DFT results

## TiSe2 in P6_3/mmc
r2SCAN+rVV10 results
ρ: 5.107 g/cm³
nearest-neighbor distance averaged over all atoms: 2.572 Å
lattice constant a: 3.494 Å
c-axis lattice parameter: 12.66 Å
minimum nearest-neighbour distance for Ti: 2.572 Å
experiment: TiSe2 (hexagonal, P-3m1): density = 5.26 g/cm³